Formula & System & Method & Remark & Result \\
\hline
bare GaAs(001)-c(4×4)α & reaction Zn(C2H5)2(g) → ZnC2H5* + C2H5* (dissociative adsorption; ZnC2H5 goes to the As atom and C2H5 to the Ga atom) at the two atoms of one dimer (bare Ga and bare As), the dimer is the middle one of its block, 1.28 nm² cell & rev-vdW-DF2//r2SCAN+rVV10 & not checked against measurements & adsorption energy before reaction (negative if bound) -0.47 eV; E$_{rxn}$ (product vs. separated reactants) -0.58 eV \\
Ge(111), with one F on each top Ge atom & etch step (*Ge)3GeF + H2O(g) → (*Ge)2GeF(OH) + *GeH (H2O breaking the Ge-Ge back bond), 1.25 nm² cell & r2SCAN+rVV10 & not checked against measurements & adsorption energy before reaction (negative if bound) -0.57 eV; product energy with respect to the separated reactants 0.45 eV \\